Calculated properties

[r²SCAN+rVV10] one Mo adatom on strained Cu(110) (εxx = εyy = +1.5%): nearest Cu neighbor distance in the transition-state geometry of the most favorable hop = 2.46 Å, hTS of the easiest hop (zero at the clean surface's outermost atom) = 1.34 Å, QTAIM (Bader) charge at the saddle point of the lowest-barrier hop = 0.41 e, magnitude of the adatom's Hirshfeld spin moment at the transition state of the lowest-barrier hop = 3.71 Bohr magnetons
[r²SCAN+rVV10] Cu adatom on Cu(1 ML)/Ir(111), pseudomorphic (remark: the added element's arrangement is assumed): nearest Cu neighbor distance in the transition-state geometry of the most favorable hop = 2.28 Å, hTS of the easiest hop (zero at the clean surface's outermost atom) = 1.68 Å, QTAIM (Bader) charge at the saddle point of the lowest-barrier hop = -0.01 e, magnitude of the adatom's Hirshfeld spin moment at the transition state of the lowest-barrier hop = 0.00 Bohr magnetons
[PBEsol] a single Ru adatom on two layers of pseudomorphic Cu on Rh(111) (remark: the added element's arrangement is assumed): shortest distance to an Cu atom at the most stable adsorption site = 2.31 Å, height above the topmost atom of the clean surface at the most stable adsorption site = 1.03 Å, Bader charge in the ground-state adsorption site = -0.08 e, size of the adatom's Hirshfeld spin moment at its lowest-energy binding site = 1.49 Bohr magnetons